Computed values

Calculations on lithium antimonate (LiSbO₃) in R3̄ (temperature: 300, carriers: electrons, doping: 19) with phonons at Γ and the response to a field (r2SCAN+rVV10) yield a static permittivity, as AMSET was given it of 9.8 and a polar phonon's effective energy of 70 meV.